Computed values

Formula	Symmetry	measured	Theory	Remark	Result
D022 TiAl3	I4/mmm	-	DFT (PBEsol)	-	density of states within about 0.2 eV of the Fermi energy 0.436 states/eV per atom; ⟨v_F⟩ 4.598 10⁵ m/s
fcc Fe	Fm-3m	ordered moment 0.7 μB (fcc, for Fe, metastable fcc phase)	DFT (r2SCAN)	not the ground state	density of states within about 0.2 eV of the Fermi energy 0.794 states/eV per atom; ⟨v_F⟩ 4.516 10⁵ m/s; degree of spin polarisation around E_F -66.72 %; largest atomic spin magnetic moment 2.938 Bohr magnetons